First-principles data

Sr3CaCu2 in P4/mmm | HSE06 | formation energy from the elements: 0.0 eV atom⁻¹
TiNbZn2 in P4/mmm | r2SCAN+D3(BJ) | formation energy from the elements: -0.2 eV atom⁻¹
Na4Cu2PSb in Amm2 | MS1 (remark: doubtful: it includes the strain energy of another functional's geometry) | formation energy from the elements: -0.3 eV atom⁻¹
Cs2Li2HfSe4 in C222 | PET-MAD-S 1.6 (machine-learned potential) | formation energy from the elements: -1.5 eV atom⁻¹